* K$_{3}$BrCl$_{2}$ in I4/mmm, tetragonal: r2SCAN+rVV10 formation energy from the elements -2.18 eV per atom
* Ba3Ir2Ga in P63/mmc, (11-20) surface: DFT (r2SCAN) work function 2.46 eV
* MgO/NiO/MgO/Pd(100) at −1.2% strain: VASP (PBE+U) work function Φ 3.51 eV, ordering energy E$_{order}$ 79.3 meV, work of separation W$_{sep}$ 0.670 J/m2
* perovskite-type EuRh$_{3}$B: DFT (r2SCAN) magnetization M 1.11 Bohr magnetons per atom